DFT results

compound  symmetry  system  method  remark  result
tetragonal CuSbAs2  I-42d, tetragonal  Ge(Sb) center, 1 in 8  LDA  -  N(E) within ~0.4 eV of EF 0.203 states/eV per atom
trigonal Ag7Cu2  P-3m1, trigonal  Pb(Ag) center (site 2 of 4), 1 in 28  r2SCAN+SOC  -  N(E) within ~0.4 eV of EF 0.280 states/eV per atom
hexagonal Ba6GaSb2  P-62m, hexagonal  -  LDA  -  N(E) within ~0.4 eV of EF 0.943 states/eV per atom
monoclinic Sc8As4S3  C2/m, monoclinic  -  r2SCAN  -  N(E) within ~0.4 eV of EF 0.420 states/eV per atom
monoclinic MnFe3PdNi  Pm, monoclinic  Au(Pd) center, 1 in 6  PBEsol  doubtful: the cell isn't fully relaxed  N(E) within ~0.4 eV of EF 1.038 states/eV per atom; spin polarisation in the vicinity of the Fermi level -12.89 %; total spin moment ms of the cell 33.33 μB; maximum local spin moment 2.542 μB
tetragonal MgYSn2  I-42m, tetragonal  V(Mg)^{0} center, 32-atom cell  r2SCAN+rVV10  -  N(E) within ~0.4 eV of EF 0.327 states/eV per atom
rhombohedral TiMo5Al2  R-3m, rhombohedral  Ga(Al) center, 1 in 8  r2SCAN+SOC  -  N(E) within ~0.4 eV of EF 1.065 states/eV per atom
monoclinic Ta2W2Se7Te  Pm, monoclinic  Nb(Ta) center (next to 5 Se and 1 Te), 1 in 4  LDA  -  N(E) within ~0.4 eV of EF 0.479 states/eV per atom